Relaxed structures from a DFT study of In on B's site at the As core of the 30° Shockley partial in BAs (F-43m)

They can include metastable forms and reference structures, such as a clean host or a free molecule. Learned potentials proposed many of the starting structures, and made any amorphous part.

The defect in the dipole's cell (As288B287In, charge -1, net moment 1 μB), relaxed in r2SCAN:
576
Lattice="18.0959 -16.6167 0.8433 17.1672 16.6167 -0.6945 0 0 13.5337" pbc="T T T"
As 10.577 7.98 -0.265
B 24.266 8.643 -0.218
B 12.544 8.653 -0.168
B 14.583 3.105 -0.059
As 14.533 5.178 -0.115
As 20.404 5.179 -0.095
B 16.488 5.864 -0.093
B 22.343 5.877 -0.14
As 16.468 7.935 -0.105
As 22.325 7.938 -0.15
B 18.422 8.618 -0.1
As 12.554 10.73 -0.146
As 18.424 10.686 -0.075
B 14.527 11.403 -0.083
B 20.374 11.365 -0.094
As 18.516 2.415 -0.023
B 20.45 3.111 -0.049
As 20.391 13.429 -0.032
As 14.57 13.475 -0.014
B 16.54 14.167 0.014
As 10.864 -0.389 0.133
B 12.78 0.332 0.079
B 18.605 0.343 0.062
B 10.943 -2.463 0.235
B 22.658 -2.405 0.222
As 24.714 -5.847 0.38
B 9.049 -5.262 0.385
As 9.038 -3.211 0.364
As 26.689 -3.014 0.421
As 7.096 -5.927 0.492
B 26.686 -5.125 0.472
B 5.163 -2.525 0.652
B 28.709 -2.373 0.776
B 3.266 0.35 0.883
As 34.75 -0.355 0.985
B 32.842 0.353 1.024
As 3.551 2.437 1.026
As 5.074 -0.486 1.069
As 28.853 -0.295 1.157
B 5.547 3.2 1.16
As 5.585 5.251 1.207
B 29.117 3.182 1.296
As 29.144 5.229 1.322
B 7.595 5.877 1.33
B 25.257 5.91 1.438
As 25.247 7.958 1.442
B 9.576 8.674 1.393
As 9.644 2.382 1.5
As 27.184 2.52 1.485
As 11.574 5.179 1.498
As 23.327 5.193 1.538
As 13.523 7.949 1.541
As 21.439 2.422 1.643
B 11.611 3.095 1.565
B 23.363 3.128 1.58
As 17.476 5.174 1.608
B 13.538 5.87 1.559
B 19.422 5.863 1.598
As 19.4 7.929 1.587
B 15.487 8.631 1.584
B 21.346 8.615 1.557
As 15.496 10.705 1.61
As 21.344 10.675 1.579
B 17.457 11.39 1.628
B 21.536 0.351 1.727
As 15.584 2.413 1.656
B 17.526 3.105 1.656
As 17.49 13.465 1.694
B 19.442 14.163 1.687
As 13.772 -0.359 1.78
As 19.605 -0.347 1.758
As 25.399 -0.294 1.75
B 9.816 0.317 1.788
B 15.694 0.341 1.755
As 15.79 -14.174 1.858
B 17.748 -13.474 1.853
As 17.8 -11.402 1.911
B 19.763 -10.709 1.933
B 15.871 -7.945 1.943
As 15.856 -5.877 1.928
B 17.802 -5.183 1.919
As 11.921 -3.143 1.926
As 17.757 -3.113 1.868
B 13.847 -2.432 1.869
B 19.701 -2.418 1.867
B 13.919 -10.7 1.957
As 13.926 -8.638 1.972
As 19.783 -8.634 1.953
B 21.745 -7.94 1.999
As 21.74 -5.864 1.975
B 11.954 -5.211 1.972
B 23.703 -5.168 2.037
As 23.67 -3.089 1.964
B 25.622 -2.355 2.021
As 25.703 -8.644 2.146
B 10.032 -7.986 2.058
As 10.024 -5.938 2.054
B 8.048 -2.56 2.094
As 27.682 -5.846 2.21
B 6.125 -5.275 2.223
As 8.011 -0.546 2.151
B 27.167 0.569 2.172
As 6.127 -3.233 2.277
B 29.668 -5.188 2.378
As 29.706 -3.11 2.453
B 31.708 -2.44 2.531
As 2.308 -0.353 2.544
B 6.232 0.319 2.589
B 0.411 0.354 2.579
As 31.896 -0.355 2.703
B 30.022 0.347 2.78
As 6.531 2.398 2.815
As 30.082 2.449 2.928
B 28.173 5.923 3.031
B 8.575 3.033 3.104
B 26.211 3.286 3.135
As 8.58 5.145 3.066
As 26.212 5.289 3.127
As 10.558 7.956 3.12
B 10.559 5.858 3.154
B 22.348 5.87 3.243
As 22.327 7.93 3.234
B 12.532 8.64 3.218
B 24.274 8.613 3.169
As 12.545 10.725 3.242
As 12.633 2.403 3.298
As 24.33 2.458 3.275
B 14.582 3.105 3.324
B 20.455 3.107 3.333
As 14.533 5.178 3.269
As 20.408 5.175 3.288
B 16.488 5.866 3.291
As 16.469 7.938 3.279
B 18.424 8.624 3.283
As 18.429 10.696 3.308
B 14.52 11.4 3.306
B 20.382 11.384 3.287
As 20.407 13.458 3.347
B 12.779 0.329 3.449
B 18.617 0.343 3.442
B 24.364 0.369 3.388
As 18.519 2.414 3.359
As 14.56 13.475 3.379
B 16.531 14.167 3.406
As 18.695 -14.173 3.538
B 16.766 -2.422 3.545
As 10.863 -0.377 3.498
As 16.683 -0.351 3.461
As 22.482 -0.335 3.455
B 14.848 -13.466 3.577
B 20.679 -13.472 3.566
As 14.884 -11.398 3.628
As 20.734 -11.396 3.63
B 16.834 -10.707 3.612
As 16.848 -8.637 3.631
B 18.801 -7.945 3.639
As 18.789 -5.873 3.621
B 14.873 -5.189 3.617
B 20.742 -5.18 3.646
As 14.829 -3.12 3.568
As 20.699 -3.11 3.585
B 10.931 -2.462 3.613
B 22.645 -2.404 3.609
B 22.704 -10.683 3.715
As 11.008 -8.647 3.736
As 22.73 -8.614 3.719
B 12.95 -7.95 3.673
As 12.934 -5.888 3.658
As 9.035 -3.247 3.75
B 24.711 -7.94 3.804
As 24.716 -5.847 3.765
B 9.056 -5.284 3.769
As 26.703 -3.028 3.8
As 7.104 -5.954 3.88
B 26.691 -5.132 3.854
B 5.187 -2.472 4.005
B 27.226 0.565 3.995
B 28.734 -2.39 4.138
As 5.252 -0.372 4.222
B 3.344 0.347 4.23
As 34.72 -0.354 4.406
As 28.98 -0.318 4.418
B 32.807 0.351 4.447
As 3.547 2.433 4.408
B 5.554 3.115 4.496
B 29.136 3.189 4.642
As 5.597 5.198 4.559
As 27.215 2.512 4.714
As 29.151 5.231 4.689
B 7.585 5.86 4.711
As 25.248 7.952 4.849
B 9.569 8.666 4.778
As 9.643 2.359 4.881
B 11.607 3.088 4.945
As 11.568 5.168 4.88
As 23.325 5.193 4.93
B 13.533 5.865 4.94
B 25.257 5.908 4.852
As 13.521 7.943 4.923
B 21.347 8.618 4.937
As 25.525 -0.278 5.011
As 15.583 2.412 5.038
As 21.436 2.421 5.034
B 17.526 3.104 5.038
B 23.359 3.128 4.971
As 17.476 5.174 4.99
B 19.423 5.863 4.979
As 19.401 7.931 4.968
B 15.486 8.628 4.966
As 15.498 10.702 4.992
As 21.346 10.68 4.957
B 17.46 11.39 5.01
B 15.688 0.34 5.137
B 21.52 0.35 5.132
As 17.499 13.464 5.074
B 19.456 14.161 5.066
B 17.743 -13.471 5.246
As 17.758 -3.114 5.25
As 13.756 -0.36 5.162
As 19.6 -0.347 5.156
B 9.867 0.306 5.174
As 15.781 -14.173 5.252
As 17.796 -11.399 5.299
B 13.922 -10.697 5.334
B 19.76 -10.707 5.321
As 19.782 -8.631 5.339
B 15.872 -7.944 5.325
As 15.857 -5.878 5.309
B 17.802 -5.184 5.302
As 11.914 -3.141 5.306
As 23.683 -3.077 5.343
B 13.842 -2.433 5.252
B 19.699 -2.418 5.252
As 8.056 -0.556 5.279
As 13.928 -8.637 5.351
B 21.744 -7.93 5.389
As 10.024 -5.937 5.446
As 21.741 -5.856 5.362
B 11.952 -5.211 5.357
B 23.709 -5.16 5.419
B 25.647 -2.342 5.385
As 25.698 -8.657 5.528
B 10.032 -7.986 5.451
B 8.065 -2.561 5.461
As 27.676 -5.85 5.596
B 6.124 -5.262 5.593
As 6.133 -3.21 5.637
B 29.658 -5.186 5.767
As 29.69 -3.102 5.848
B 31.683 -2.434 5.922
As 2.384 -0.359 5.901
B 0.472 0.349 5.943
B 6.325 0.314 5.883
As 31.784 -0.341 6.118
B 29.842 0.383 6.202
As 6.551 2.384 6.185
As 30.029 2.464 6.318
As 8.581 5.137 6.446
B 28.184 5.894 6.409
B 8.578 3.027 6.481
B 26.273 3.112 6.509
As 26.249 5.192 6.504
B 10.558 5.853 6.535
As 10.557 7.95 6.502
B 24.268 8.631 6.546
B 22.343 5.873 6.625
As 22.325 7.934 6.615
B 12.531 8.636 6.599
As 12.546 10.719 6.621
B 24.514 0.381 6.737
As 12.629 2.398 6.681
As 18.518 2.414 6.741
As 24.351 2.439 6.651
B 14.581 3.102 6.706
B 20.451 3.11 6.716
As 14.531 5.175 6.651
As 20.405 5.177 6.671
B 16.487 5.864 6.674
As 16.468 7.936 6.662
B 18.424 8.623 6.666
As 18.43 10.695 6.69
B 14.521 11.397 6.683
B 20.384 11.381 6.67
As 20.412 13.455 6.727
As 16.688 -0.352 6.836
As 22.561 -0.335 6.817
B 12.768 0.326 6.844
B 18.61 0.343 6.822
As 14.565 13.471 6.752
B 16.534 14.166 6.778
As 18.707 -14.176 6.919
B 20.683 -13.477 6.949
As 14.834 -3.125 6.946
B 16.768 -2.424 6.925
As 10.836 -0.391 6.896
B 14.823 -13.47 6.966
As 14.873 -11.399 7.013
As 20.737 -11.403 7.011
B 16.827 -10.707 6.997
As 16.844 -8.635 7.015
B 18.799 -7.943 7.023
As 12.938 -5.897 7.037
As 18.789 -5.87 7.005
B 14.876 -5.194 6.998
B 20.743 -5.172 7.029
As 20.703 -3.101 6.967
B 10.933 -2.464 7.002
B 22.657 -2.403 6.989
B 22.714 -10.719 7.079
As 11.012 -8.674 7.112
As 22.735 -8.633 7.092
B 12.951 -7.961 7.053
As 24.712 -5.849 7.148
As 9.027 -3.212 7.138
B 24.709 -7.947 7.185
B 9.047 -5.266 7.155
B 26.684 -5.127 7.239
As 26.688 -3.015 7.189
As 7.099 -5.944 7.254
B 5.202 -2.487 7.371
B 28.706 -2.374 7.543
As 5.314 -0.391 7.512
B 3.387 0.335 7.6
As 34.737 -0.355 7.745
B 32.832 0.354 7.789
As 3.558 2.425 7.786
As 28.848 -0.296 7.926
B 5.561 3.105 7.872
As 5.6 5.19 7.937
B 29.116 3.182 8.063
As 29.144 5.229 8.087
B 7.587 5.855 8.091
B 25.257 5.906 8.205
As 25.248 7.951 8.207
B 9.57 8.664 8.158
As 9.633 2.348 8.265
As 27.183 2.52 8.253
B 11.605 3.08 8.327
B 23.363 3.126 8.347
As 11.565 5.164 8.262
As 23.326 5.191 8.304
B 13.532 5.863 8.323
As 13.519 7.942 8.306
B 15.485 8.627 8.349
B 21.345 8.611 8.32
As 21.342 10.668 8.34
As 15.59 2.412 8.418
As 21.439 2.421 8.41
B 17.529 3.105 8.42
As 17.477 5.174 8.373
B 19.422 5.862 8.363
As 19.399 7.927 8.352
As 15.494 10.703 8.375
B 17.456 11.388 8.392
B 19.446 14.157 8.443
As 13.805 -0.362 8.522
As 19.605 -0.346 8.523
As 25.398 -0.293 8.518
B 15.716 0.341 8.508
B 21.536 0.351 8.493
As 17.491 13.463 8.453
As 15.788 -14.173 8.626
B 17.747 -13.471 8.621
As 17.758 -3.113 8.633
B 13.858 -2.436 8.629
B 19.7 -2.417 8.634
B 9.842 0.29 8.583
As 17.798 -11.4 8.678
B 13.918 -10.7 8.724
B 19.76 -10.709 8.7
As 13.925 -8.638 8.737
As 19.781 -8.633 8.72
B 15.87 -7.945 8.71
As 15.856 -5.877 8.694
As 21.738 -5.861 8.74
B 11.961 -5.222 8.733
B 17.801 -5.183 8.686
As 11.934 -3.153 8.68
As 23.669 -3.088 8.731
B 10.039 -8.008 8.815
B 21.743 -7.936 8.761
As 10.038 -5.97 8.803
B 23.702 -5.166 8.803
B 25.62 -2.355 8.788
As 25.699 -8.659 8.909
B 8.061 -2.613 8.88
B 27.166 0.569 8.942
As 27.68 -5.852 8.975
B 6.123 -5.289 8.969
As 6.125 -3.251 9.007
B 29.665 -5.192 9.144
As 29.704 -3.112 9.219
As 8.081 -0.601 9.196
B 6.254 0.297 9.213
B 31.706 -2.441 9.297
As 2.344 -0.359 9.256
B 0.435 0.349 9.304
As 31.894 -0.356 9.469
B 30.021 0.348 9.547
As 6.542 2.376 9.574
As 30.081 2.45 9.696
As 8.581 5.138 9.83
B 28.174 5.92 9.799
B 8.582 3.024 9.867
B 26.21 3.285 9.904
As 26.212 5.288 9.896
B 10.56 5.855 9.919
As 10.558 7.954 9.885
B 24.271 8.611 9.934
As 24.329 2.458 10.043
As 14.537 5.179 10.033
B 22.347 5.868 10.009
As 16.468 7.934 10.044
As 22.326 7.928 10
B 12.533 8.639 9.984
B 18.42 8.618 10.048
As 12.545 10.724 10.007
B 20.369 11.362 10.05
As 12.646 2.405 10.058
As 18.52 2.414 10.126
B 14.591 3.108 10.087
B 20.455 3.107 10.1
As 20.407 5.174 10.054
B 16.489 5.865 10.056
As 18.422 10.684 10.072
B 14.522 11.399 10.071
As 20.389 13.422 10.101
As 14.563 13.475 10.143
As 10.99 -0.384 10.232
As 16.689 -0.351 10.225
As 22.479 -0.335 10.223
B 12.861 0.335 10.188
B 18.62 0.344 10.209
B 24.362 0.369 10.156
B 16.537 14.165 10.168
As 18.702 -14.178 10.298
B 14.848 -13.465 10.345
B 20.689 -13.482 10.33
As 14.835 -3.121 10.333
B 16.769 -2.422 10.311
As 14.883 -11.397 10.396
As 20.737 -11.403 10.39
B 16.833 -10.706 10.38
B 22.707 -10.698 10.445
As 16.847 -8.636 10.399
B 12.951 -7.953 10.44
B 18.8 -7.944 10.406
As 12.937 -5.891 10.425
As 18.788 -5.873 10.389
B 14.875 -5.19 10.384
B 20.741 -5.18 10.412
As 20.697 -3.109 10.353
B 10.963 -2.483 10.372
B 22.643 -2.404 10.376
As 11.01 -8.653 10.502
As 22.732 -8.622 10.465
As 24.715 -5.848 10.528
B 9.075 -5.354 10.515
As 9.082 -3.347 10.485
B 24.71 -7.942 10.563
As 7.102 -5.956 10.639
B 26.691 -5.132 10.618
As 26.703 -3.028 10.565
B 5.16 -2.544 10.708
As 5.154 -0.486 10.741
B 27.226 0.565 10.765
B 28.735 -2.39 10.905
B 3.319 0.331 10.951
As 34.742 -0.357 11.153
As 28.981 -0.318 11.186
B 32.822 0.35 11.202
As 3.562 2.423 11.173
B 5.564 3.16 11.247
As 5.591 5.23 11.299
B 29.135 3.19 11.411
As 27.215 2.513 11.483
As 29.15 5.233 11.459
B 7.595 5.875 11.471
B 9.574 8.674 11.542
As 9.664 2.364 11.647
As 11.579 5.179 11.645
B 25.255 5.911 11.621
As 25.246 7.956 11.618
As 8.348 -0.694 11.699
B 11.622 3.096 11.708
B 23.358 3.129 11.739
As 23.324 5.194 11.698
B 13.541 5.87 11.705
B 19.423 5.864 11.746
As 13.525 7.947 11.69
As 19.401 7.931 11.735
B 15.489 8.628 11.732
B 21.349 8.619 11.704
As 21.346 10.682 11.723
As 25.524 -0.279 11.778
As 15.586 2.413 11.805
As 21.435 2.422 11.802
B 17.528 3.105 11.805
As 17.477 5.175 11.757
As 15.498 10.702 11.758
B 17.46 11.386 11.776
As 17.499 13.461 11.84
B 19.459 14.148 11.83
As 13.778 -0.36 11.932
As 19.596 -0.347 11.926
B 10.039 0.302 11.893
B 15.701 0.341 11.907
B 21.518 0.35 11.901
As 15.785 -14.175 12.016
B 17.747 -13.476 12.009
As 17.757 -3.113 12.019
B 13.852 -2.434 12.019
B 19.698 -2.418 12.02
As 17.799 -11.403 12.063
B 13.922 -10.697 12.103
B 19.763 -10.71 12.083
As 13.927 -8.636 12.121
As 19.783 -8.634 12.103
B 15.872 -7.944 12.093
B 21.747 -7.938 12.146
As 15.856 -5.877 12.078
As 21.743 -5.861 12.124
B 11.957 -5.217 12.125
B 17.801 -5.183 12.07
As 11.927 -3.148 12.076
As 23.682 -3.078 12.109
B 10.035 -7.996 12.221
As 10.031 -5.954 12.216
B 23.709 -5.161 12.184
B 8.127 -2.645 12.166
B 25.646 -2.342 12.151
As 25.701 -8.647 12.289
As 27.679 -5.845 12.361
B 6.126 -5.246 12.358
As 6.136 -3.183 12.387
B 29.662 -5.183 12.533
As 29.694 -3.099 12.614
B 31.69 -2.433 12.688
As 2.385 -0.372 12.658
B 0.478 0.343 12.7
In 6.428 0.334 12.765
As 31.799 -0.341 12.88
B 29.852 0.383 12.966
As 6.618 2.745 13.022
As 30.032 2.464 13.085
As 8.635 5.212 13.214
B 28.182 5.899 13.181
B 8.658 3.139 13.258
B 26.272 3.114 13.276
As 26.248 5.195 13.272
B 10.592 5.901 13.303
As 24.351 2.44 13.419
B 24.513 0.381 13.504
As 12.633 2.404 13.45
As 16.681 -0.351 13.614
As 22.561 -0.336 13.584
As 18.711 -14.18 13.682
B 14.826 -13.472 13.731
B 20.685 -13.481 13.712
As 14.832 -3.122 13.719
As 20.704 -3.105 13.734
B 16.766 -2.423 13.696
As 14.875 -11.4 13.78
As 20.74 -11.404 13.775
B 16.83 -10.709 13.763
B 22.713 -10.71 13.844
As 16.846 -8.637 13.782
B 12.949 -7.958 13.824
B 18.801 -7.944 13.789
As 12.935 -5.894 13.81
As 18.79 -5.872 13.772
B 14.874 -5.192 13.768
B 20.745 -5.177 13.795
As 11.01 -8.668 13.889
As 22.735 -8.628 13.856
B 24.711 -7.943 13.95
